Calculated properties

1. Mg substituting for Al at the Σ5 (310)[001] symmetric tilt grain boundary in NiAl with the CsCl structure, substituting on the most compressed Al site, one solute atom per 0.78 nm²: DFT-r2SCAN (remark: not checked against measurements) energy change on moving the solute from a substitutional site in bulk NiAl to the segregation site 0.12 eV